Simulation summary

Calculations on the rubidium lithium protactinium sulfide RbLiPaS3 (P21/m) with r²SCAN+rVV10 yield a maximum spin moment within an atomic sphere of 0.89 μB. With r²SCAN+rVV10, we obtain for C7H7N3O2S (P-1) a hole effective mass at 12° from the a axis of 5.2 mₑ, a hole mass mh at 20 degrees from [1−10] of 9.3 mₑ and a hole effective mass at 11° from the normal to the ab plane of 20 mₑ. With DFT (r2SCAN), we obtain for the yttrium magnesium arsenide Y6Mg23As (Fm-3m) a mean Bader basin volume V_Bader of Y of 21.4 Å^3, a mean Bader basin volume V_Bader of Mg of 24.6 Å^3 and a mean Bader basin volume V_Bader of As of 35.2 Å^3. Calculations on Ba3MgSn2 intermetallic (Ibam) with DFT (r2SCAN) yield an electron effective mass along [100] of 0.26 mₑ, a conduction-band effective mass along c of 0.27 mₑ and a me* along b of 1.3 mₑ. Calculations on the indium gallium uranium chloride InGaUCl6 (P-31c) with r²SCAN+U yield a VBM offset between the two spin channels of 0.50 eV and an opposite-spin conduction band edge above the CBM of 0.92 eV. Calculations on the cesium plutonium fluoride CsPu2F7 (Cmmm) with hybrid DFT (HSE06) yield a calculated direct gap Eg^dir of 3.89 eV. With DFT (r2SCAN), we obtain for La2IrPdZn intermetallic (P4/nmm) a mean Bader basin volume V_Bader of La of 23.0 Å^3, a mean Bader basin volume V_Bader of Ir of 31.9 Å^3, a mean Bader basin volume V_Bader of Pd of 26.8 Å^3 and a mean Bader basin volume V_Bader of Zn of 15.4 Å^3. With DFT (r2SCAN), we obtain for Ca4RuGa intermetallic (C2/c) a λ at the reflectance dip of 390 nm and a reflectance at the dip minimum of 46 %. Calculations on CeK2TeO6 (Fm-3m) with DFT (r2SCAN) yield a shear modulus of 77.0 GPa, a Young modulus of 195 GPa, a Poisson's ratio (μ) of 0.27, a volumetric mass density of 5.08 g cm⁻³, a K of 139 GPa and an AU of 0.47. With DFT (r2SCAN), we obtain for Mg5Rh6Sn intermetallic (Cmmm) a maximum ρλ over the transport axes of 12.5 ×10⁻¹⁶ Ω m². Calculations on the indium tin sulfide In4SnS7 (Pmn21) with r²SCAN+rVV10 yield a mean Bader basin volume V_Bader of In of 18.5 Å^3, a mean Bader basin volume V_Bader of Sn of 32.8 Å^3 and a mean Bader basin volume V_Bader of S of 31.7 Å^3. Calculations on the rubidium sodium beryllium hydride Rb3NaBe2H8 (P-3m1) with DFT (r2SCAN) yield a mean Bader basin volume V_Bader of Rb of 27.6 Å^3, a mean Bader basin volume V_Bader of Na of 9.8 Å^3, a mean Bader basin volume V_Bader of Be of 2.2 Å^3 and a mean Bader basin volume V_Bader of H of 14.4 Å^3. Calculations on K2WO2F4 (C2/m) with DFT (r2SCAN) yield a hole mass along the a-axis of 10 mₑ and a b-axis hole effective mass of 36 mₑ. Calculations on Mn2Pd3Al intermetallic (P2/m) with DFT (r2SCAN) yield a bulk modulus K of 146 GPa. With DFT (r2SCAN), we obtain for LaVS3 (Pnma) a VBM offset between the two spin channels of 0.19 eV and an opposite-spin conduction band edge above the CBM of 0.10 eV. With r²SCAN+rVV10, we obtain for C2H3Cd2N3O5S (C2/c) a me* at 20° from the ab-plane normal of 0.56 mₑ, a me* along b of 0.61 mₑ and an effective electron mass at 20° to the a direction of 0.63 mₑ. With r²SCAN+rVV10, we obtain for the cesium europium iodide CsEu2I5 (P21/c) a stiffness coefficient c44 of 11.0 GPa, a stiffness coefficient c55 of 11.2 GPa, a stiffness coefficient c66 of 14.4 GPa, a stiffness coefficient c15 of 0.5 GPa, a stiffness coefficient c25 of -0.3 GPa and a stiffness coefficient c35 of 0.0 GPa. Calculations on La3SbP2 (Immm) with r²SCAN+rVV10 yield a formation energy of -1.7 eV atom⁻¹. With DFT (r2SCAN), we obtain for Fe5Co2 (I4/mmm) a shear modulus of 102 GPa, a Young modulus of 261 GPa, a Poisson's ratio (μ) of 0.28, a volumetric mass density of 8.20 g cm⁻³, a K of 195 GPa and an AU of 0.52. With r²SCAN shifted to the HSE06 gap, we obtain for ScLaO2Se (Cmcm) a long-wavelength index of refraction of 2.41, an electronic contribution to the dielectric constant of 5.81, a n(589 nm) of 2.56, a long-wavelength Δn of 0.220, a double refraction for 589 nm light of 0.286 and a Vd of 12. Calculations on cubic Laves phase Co2Nb with DFT (r2SCAN) yield a mean Bader basin volume V_Bader of Nb of 14.3 Å^3 and a mean Bader basin volume V_Bader of Co of 12.3 Å^3. Calculations on YAl11 intermetallic (I41/amd) with DFT (r2SCAN) yield a stiffness coefficient c11 of 116 GPa, a stiffness coefficient c12 of 79.5 GPa, a stiffness coefficient c13 of 60.9 GPa, a stiffness coefficient c33 of 118 GPa, a stiffness coefficient c44 of 23.8 GPa and a stiffness coefficient c66 of 20.4 GPa. Calculations on the potassium strontium magnesium chloride K3SrMg2Cl9 (P-3m1) with hybrid DFT (HSE06) yield a calculated direct gap Eg^dir of 6.19 eV and a calculated fundamental gap including spin–orbit effects of 6.09 eV. With DFT (r2SCAN), we obtain for KCoAu3(CN)6 (P312) a Co magnetic moment of 2.62 μB.